Computed values

| compound | theory | remark | 0 K thermochemical threshold energy [eV] |
|---|---|---|---|
| gas-phase electron-impact dissociative ionization ZrOF + e⁻ → O⁺ + ZrF + 2e⁻ | ωB97M-V//ωB97X-D3(BJ) | not checked against measurements; a ground state's spin is unsure | 21.31 |
| electron-impact fragmentation of NiClBr gas into the cation NiCl⁺ and the atomic anion Br⁻ | ωB97M-V//ωB97X-D3(BJ) | not checked against measurements | 9.08 |
| gas-phase dissociative electron attachment e⁻ + HfCl3(NHtBu) → HfCl2(NHtBu) + Cl⁻ | ωB97M-V//ωB97X-D3(BJ) | not checked against measurements | 1.76 |
| dissociative electron attachment to gas-phase Al(O<sub>2</sub>CH) giving O<sub>2</sub>CH⁻ and Al | CCSD(T)//ωB97X-D3(BJ) | not checked against measurements | 1.94 |